Task: estimate the r2SCAN result for monoclinic Ga1 In6 Mg2 (#12).
Answer: number of 5s electrons per indium atom in filled states 1.3, E$_F$-referenced center of mass of the occupied In 5s partial DOS -5.02 eV, number of 5p electrons per indium atom in filled states 2.0, E$_F$-referenced center of mass of the occupied In 5p partial DOS -3.40 eV, number of 4s electrons per gallium atom in filled states 1.4 and E$_F$-referenced center of mass of the occupied Ga 4s partial DOS -5.79 eV